Calculated properties

ordered In0.25Al0.75As [P-43m, cubic], barium on the indium site, ordered alloy by r²SCAN with HSE06 band edges + a polaron self-interaction correction (remark: may be too deep; a charge may not be stable; this method missed its lab check) → E(0/1-) - E_VBM 0.99 eV, E_CBM - E(0/1-) 1.16 eV
polar o-ZrO2 with 6.25% of the cations replaced by Ca and 3.12% of the O sites left vacant as compensation, coherent with the (111) plane of the polar phase at 0% biaxial strain, in its own most stable orientation, one SQS supercell (Zr30Ca2O62) by r²SCAN+rVV10 (remark: the best-oriented polar phase is strongly distorted) → Ca effective coordination number 6.9, d_mean(Ca), bond length 2.376 Å, Zr effective coordination number 6.6, d_mean(Zr), bond length 2.145 Å, O effective coordination number 3.4, d_mean(O), bond length 2.152 Å